DFT results

compound  system  functional  remark  Al 2p3/2 binding energy (referenced to the vacuum level of the adsorbate-free surface, calibrated to one measured line) [eV]
clean (0001) face of Al₂O₃ in the alpha phase  surface Al atom (bonded to 3 O, and to N of the adsorbate; 0.4 Å above the adsorbate-free surface's top heavy atom) beside reacted trisilylamine (split into H8NSi3 (on Al and O) and H (on Al)), coverage 0.73 × 10¹⁴ cm⁻²  r2SCAN ΔSCF on r2SCAN+rVV10 geometries  its lab check passed, but had no case like this; its calibration, in a metal, may not carry over; other products may be lower  78.52